DFT results

aminated monoclinic HfO2(001) with 3.8 × 10¹⁴ cm⁻² bridging NH2 and 3.8 × 10¹⁴ cm⁻² bridging OH, Xe atom (no bond to the surface) of reacted XeF2 (split into Xe (with no bond to the surface) and 2 × F (on Hf)), adsorbed at an areal density of 0.95/nm²
functional: r2SCAN ΔSCF on r2SCAN+rVV10 geometries
remark: its lab check passed, but had no case like this; the surface is metastable, as it has a lower form; other products may be lower
Xe 3d5/2 binding energy (referenced to the vacuum level of the adsorbate-free surface, calibrated to one measured line): 674.96 eV